Calculated properties

hybrid DFT (HSE06) gives the Ge-Al pair (Ge(Si)–Al(Si)) in 4H-carborundum (4H polytype, charge 0, spin 1/2, on the hexagonal site of Si and the hexagonal site of Si, about C1 symmetry, nucleus: C with 2 Si at 1.84 to 1.85 Å, 1 Ge at 1.95 Å and 1 Al at 1.99 Å, 3.17 Å from the atom with the most spin) (remark: probably depends on the cell's size) a smallest-magnitude principal value of the ¹³C hyperfine tensor of -1.55 MHz, a principal ¹³C hyperfine coupling constant of intermediate magnitude of -1.64 MHz, an A(¹³C) principal value (largest in magnitude) of 48.5 MHz and a part of the ¹³C hyperfine constant a_iso due to core-electron spin polarization of -19.3 MHz. hybrid DFT (HSE06) predicts that Os on C's site in C in Fd-3m (charge -1, spin 1/2, about C3v symmetry, nucleus: C with 3 C at 1.49 to 1.52 Å and 1 Os at 1.85 Å, 1.85 Å from the atom with the most spin, mean of 3 alike) has a smallest-magnitude principal value of the ¹³C hyperfine tensor of 1.20 MHz, a principal ¹³C hyperfine coupling constant of intermediate magnitude of -4.87 MHz, an A(¹³C) principal value (largest in magnitude) of -6.13 MHz and a part of the ¹³C hyperfine constant a_iso due to core-electron spin polarization of -1.63 MHz. hybrid DFT (HSE06) predicts that the Mg-C pair (Mg(Zr)–C(O)) in baddeleyite (zirconium(IV) oxide) (charge 0, spin 1, on the O site with 3 Zr at a mean 2.09 Å, about C1 symmetry, nucleus: C with 1 O at 1.32 Å, 3 Zr at 2.36 to 2.71 Å and 1 Mg at 2.40 Å, part of the defect and with the most spin) has a smallest-magnitude principal value of the ¹³C hyperfine tensor of -13.4 MHz, a principal ¹³C hyperfine coupling constant of intermediate magnitude of 72.4 MHz, an A(¹³C) principal value (largest in magnitude) of 82.8 MHz and a part of the ¹³C hyperfine constant a_iso due to core-electron spin polarization of -66.0 MHz.